Calculated properties

* LaInGeS4 in P21, N on S's site, site 2a at 0.01 0.26 0.78: hybrid DFT (HSE06) (+/−) thermodynamic transition level above the valence band edge 0.92 eV, (+/−) thermodynamic transition level below the conduction band edge 1.25 eV
* Ba3CaSi2 in Ibam, La on Ca's site: hybrid DFT (HSE06) (remark: further charges may be stable) (+/0) thermodynamic transition level above the valence band edge 0.34 eV, (+/0) thermodynamic transition level below the conduction band edge 0.00 eV
* diamond cubic Si in Fd-3m, Si vacancy: DFT (r2SCAN) (2+/+) thermodynamic transition level above the valence band edge -0.12 eV, (+/0) thermodynamic transition level above the valence band edge 0.06 eV, (0/−) thermodynamic transition level above the valence band edge 0.46 eV
* rocksalt scandium nitride, $\mathrm{Sc_{i}}$ center: hybrid DFT (HSE06) (remark: further charges may be stable) (3+/2+) thermodynamic transition level above the valence band edge 0.91 eV, (3+/2+) thermodynamic transition level below the conduction band edge 0.01 eV, (2+/+) thermodynamic transition level above the valence band edge 0.92 eV, (2+/+) thermodynamic transition level below the conduction band edge 0.00 eV, (+/0) thermodynamic transition level above the valence band edge 0.92 eV, (+/0) thermodynamic transition level below the conduction band edge 0.00 eV
* 2H-molybdenum disulfide, $\mathrm{Cr_{Mo}}$ center: r²SCAN+rVV10 with HSE06 band edges (0/−) thermodynamic transition level above the valence band edge 1.10 eV, (0/−) thermodynamic transition level below the conduction band edge 0.38 eV
* chalcopyrite AgGaS2 in I-42d, Ag vacancy: hybrid DFT (HSE06) (0/−) thermodynamic transition level above the valence band edge 0.11 eV, (0/−) thermodynamic transition level below the conduction band edge 2.14 eV
* magnesium telluromolybdate (MgMoTeO$_{6}$) in #18, $\mathrm{Cr_{Mg}}$ center: r²SCAN+rVV10 with HSE06 band edges (remark: further charges may be stable) (3+/+) thermodynamic transition level above the valence band edge 0.68 eV, (3+/+) thermodynamic transition level below the conduction band edge 3.51 eV, (+/0) thermodynamic transition level above the valence band edge 3.58 eV, (+/0) thermodynamic transition level below the conduction band edge 0.61 eV
* tetragonal perovskite barium titanate, $\mathrm{N_{O}}$ center, Wyck. 2c, x/a = 0.5, y/b = 0, z/c = 0.52: r²SCAN with HSE06 band edges (remark: By its imaginary polar vibration the perfect crystal would distort at 0 K, and these numbers are for the undistorted form) (3+/2+) thermodynamic transition level above the valence band edge 1.17 eV, (3+/2+) thermodynamic transition level below the conduction band edge 2.14 eV, (0/−) thermodynamic transition level above the valence band edge 1.47 eV, (0/−) thermodynamic transition level below the conduction band edge 1.84 eV
* defect spinel Ti$_{3}$Zn$_{2}$O$_{8}$, $\mathrm{Ti_{Zn}}$ center: hybrid DFT (HSE06) (remark: further charges may be stable) (2+/+) thermodynamic transition level above the valence band edge 3.87 eV, (2+/+) thermodynamic transition level below the conduction band edge 0.54 eV
* BN in F-43m, S on N's site: hybrid DFT (HSE06) (remark: further charges may be stable) (+/0) thermodynamic transition level above the valence band edge 5.69 eV, (+/0) thermodynamic transition level below the conduction band edge 0.11 eV [observed: BN (cubic, F-43m): defect level below the conduction band 0.32 eV (single crystal, for S, donor, activation energy)]
* Sr$_{2}$CN$_{2}$Cl$_{2}$ in #12, $\mathrm{O_{N}}$ center: r²SCAN with HSE06 band edges (remark: further charges may be stable) (+/0) thermodynamic transition level above the valence band edge 3.69 eV, (+/0) thermodynamic transition level below the conduction band edge 1.77 eV, (0/−) thermodynamic transition level above the valence band edge 3.69 eV, (0/−) thermodynamic transition level below the conduction band edge 1.77 eV
* double perovskite strontium aluminum niobate, $\mathrm{Si_{Al}}$ center: r²SCAN with HSE06 band edges (remark: further charges may be stable) (+/0) thermodynamic transition level above the valence band edge 3.94 eV, (+/0) thermodynamic transition level below the conduction band edge 0.57 eV